Calculated properties

| crystal | system | functional | net magnetization [Bohr magnetons per atom] |
|---|---|---|---|
| CoFe | (110) film, about 8 Å thick, with Ga for the outermost Fe | DFT-PBE | 1.28 |